DFT results

| Crystal | Space group | System | Theory | Remark | Result |
|---|---|---|---|---|---|
| GaN | - | B–N complex (B$_\text{Ga}$–N$_\text{i}$), charge 0, Cs symmetry, local vibrational mode: the highest of 10, an asymmetric N-N-B stretch | DFT-r2SCAN | - | harmonic wavenumber 1295 cm-1; harmonic vibrational frequency with the defect's ¹⁴N replaced by ¹⁵N 1269 cm-1; mode wavenumber in the harmonic approximation (defect B as B-10 rather than B-11) 1302 cm-1; ω$_{harm}$ (¹⁴N → ¹⁵N at an N 1.36 Å from the defect N) 1283 cm-1 |
| amorphous SiO$_2$ with 4.1 OH/nm² | - | band of the bend of OH bonded to Si (mixed with the torsion of OH bonded to Si; symmetric N-C stretch of CH3 bonded to N; the 3rd highest in wavenumber of 3 such; one mode per cell) at the reacting site after the step O-H* + SiMe2(NMe2)2 → O-SiMe(NMe2)2* + CH4, A$_{cell}$ = 1.5 nm² | r2SCAN+rVV10 | such values missed their lab check in r2SCAN+rVV10; one small patch, and a learned potential made the glass; the product may have lower forms | harmonic wavenumber 951 cm-1 |
| hydroxylated α-Al$_2$O$_3$(0001) (15.3 bridging OH/nm²) | - | gain peak (mostly the O-H stretch of hydrogen-bonded OH bonded to two Al) in the infrared difference spectrum (after less before, reacting groups only, field normal to the surface, 20 cm-1 line width) of the step Ru(dmbd)(CO)3 → Ru(dmbd)(CO)2* + CO (dmbd = 2,3-dimethylbutadiene), A$_{cell}$ = 1.4 nm² | r2SCAN+rVV10 | such values missed their lab check in r2SCAN+rVV10; the product may have lower forms | harmonic wavenumber 3668 cm-1 |
| bare Ge(100), with buckled dimers (p(2×2)) | - | band of the symmetric C-H stretch of CH3 bonded to C (4 modes per cell) at the reacting site after the step Hf(NEtMe)4 → Hf(NEtMe)3* + NEtMe*, 1.3 nm² cell | rev-vdW-DF2 | the product may have lower forms | intensity-weighted average harmonic wavenumber 2924 cm-1 |
| α-quartz GeO$_2$ | - | P–vacancy complex (P$_\text{Ge}$–V$_\text{Ge}$), charge -1, C1 symmetry, local vibrational mode: the highest of 6 found about its light atoms, mainly a stretch of O-P | DFT-r2SCAN | its lab check passed, but had no case like this; further local modes may be missing | harmonic wavenumber 1285 cm-1; harmonic wavenumber after ¹⁶O → ¹⁸O isotopic substitution of one oxygen atom 1.46 Å from the defect's phosphorus 1244 cm-1 |
| β-Si3N4(0001) with 6.0 NH2 and 6.0 NH per nm² | - | gain peak (mostly the symmetric B-H stretch of BH2 bonded to B and N) in the infrared difference spectrum (after less before, reacting groups only, field normal to the surface, 20 cm-1 line width) of the step N-H* + B2H6 → N-B2H5* + H2, 1.5 nm² cell | r2SCAN+rVV10 | such values missed their lab check in r2SCAN+rVV10; the product may have lower forms | harmonic wavenumber 2523 cm-1 |
| amorphous InGaZnO$_4$ with 6.9 OH/nm² | - | band of the torsion of OH bonded to Si (one mode per cell) at the reacting site after the step O-Si(SiCl3)Cl2* + H2O → O-Si(SiCl3)Cl(OH)* + HCl (earlier: Si2Cl6 binds at O-H and loses Cl as HCl; SiCl3 = trichlorosilyl), A$_{cell}$ = 1.2 nm² | r2SCAN+rVV10 | such values missed their lab check in r2SCAN+rVV10; one small patch, and a learned potential made the glass; the product may have lower forms | harmonic wavenumber 795 cm-1; harmonic wavenumber with deuterium substituted for hydrogen 580 cm-1 |
| ZrO$_2$(-111) (monoclinic, hydroxylated, 4.5 bridging OH/nm²) | - | band of the Hf-Cl stretch of Cl bonded to Hf (mixed with the Hf-O stretch of O bonded to Hf and three Zr; one mode per cell) at the reacting site after the step O-H* + O-HfCl3* → (O)2HfCl2* + HCl (earlier: HfCl4 binds at O-H and loses Cl as HCl), A$_{cell}$ = 1.3 nm² | r2SCAN+rVV10 | such values missed their lab check in r2SCAN+rVV10; the product may have lower forms; less sure, as it couples to atoms that were held | harmonic wavenumber 352 cm-1; harmonic wavenumber with deuterium substituted for hydrogen 352 cm-1 |
| 2H-MoS$_2$ | No. 194 | C–Cl complex (C$_\text{S}$–Cl$_\text{S}$), 2H polytype, at the measured lattice, charge +1, C3v symmetry, local vibrational mode: the 2nd highest of 2, 2-fold degenerate | DFT-HSE06 | - | harmonic wavenumber 621 cm-1 |
| otherwise H-saturated Si(110) surface | - | band of the symmetric Si-Cl stretch of Cl bonded to Si (mixed with the motion of the slab's own bonds; Si-Si stretch of Si bonded to three Cl and Si; the lower in wavenumber of 2 such; one mode per cell) at the reacting site after the step SiCl4(g) → SiCl3* + Cl* (at two bonded surface atoms (bare Si and bare Si)), A$_{cell}$ = 1.3 nm² | rev-vdW-DF2 | the product may have lower forms; less sure, as it couples to atoms that were held | harmonic wavenumber 368 cm-1 |
| clean W(110) | - | band of the symmetric Si-C stretch of CH3 bonded to Si and W (one mode per cell) at the reacting site after the step SiMe3(NMe2) → SiMe3* + NMe2*, A$_{cell}$ = 1.1 nm² | rev-vdW-DF2 | such values missed their lab check in r2SCAN+rVV10; the product may have lower forms | harmonic wavenumber 576 cm-1 |
| clean Ir(111) | - | band of the skeletal bend at CH bonded to two C and Co (mixed with the antisymmetric Co-C stretch of CH bonded to two C and Co; the lower in wavenumber of 2 such; 2 modes per cell) at the reacting site after the step CoCp(CO)2 → Co(C5H5)(CO)* + CO*, A$_{cell}$ = 1.0 nm² | rev-vdW-DF2 | such values missed their lab check in r2SCAN+rVV10; the product may have lower forms | intensity-weighted average harmonic wavenumber 562 cm-1 |
| GaAs | - | Ga–H complex (Ga$_\text{As}$–H$_\text{i}$), charge -1, Cs symmetry, local vibrational mode: the 2nd highest of 3 | DFT-r2SCAN | the cell may be too small | harmonic wavenumber 934 cm-1; harmonic frequency calculated in the 64-atom host supercell with one k-point 960 cm-1; wavenumber ν̃ in the harmonic approximation for ²H on the defect's H site 675 cm-1 |
| AlAs | - | C–Te complex (C$_\text{As}$–Te$_\text{As}$), charge 0, Cs symmetry, local vibrational mode: the 10th highest of 13 found about its light atoms, mostly of atoms other than the defect's C, in a phonon gap | DFT-r2SCAN | its lab check passed, but had no case like this; further local modes may be missing | harmonic wavenumber 272 cm-1; vibrational frequency in the harmonic approximation with the defect's C labelled as ¹³C rather than ¹²C 272 cm-1 |
| bare Ru(0001) | - | band of the antisymmetric Si-C stretch of CH3 bonded to Ru and Si (one mode per cell) at the reacting site before the step SiMe3* → SiMe2* + Me* (earlier: SiMe3(NMe2) dissociates at its bond to NMe2), 1.0 nm² cell | rev-vdW-DF2 | such values missed their lab check in r2SCAN+rVV10 | harmonic wavenumber 599 cm-1 |
| clean Au(111) | - | band of the rock of CH3 bonded to N (the 2nd highest in wavenumber of 4 such; one mode per cell) at the reacting site after the step SiMe3(NMe2) → SiMe3* + NMe2*, A$_{cell}$ = 1.2 nm² | rev-vdW-DF2 | such values missed their lab check in r2SCAN+rVV10; the real surface's full reconstruction is left out; the product may have lower forms | harmonic wavenumber 1083 cm-1 |